SnSe2 on WSe2 by r2SCAN+rVV10 with HSE06 band edges (remark: this method failed a lab check: barrier for holes) -> valence band offset E_v(bottom layer) − E_v(top layer) 1.225 eV